HSE06 hybrid DFT gives monoclinic Cu2SeSnTe3Zn (space group No. 8) (biaxially strained by +2% in the (001) plane) a volume of 28 Å³ per atom.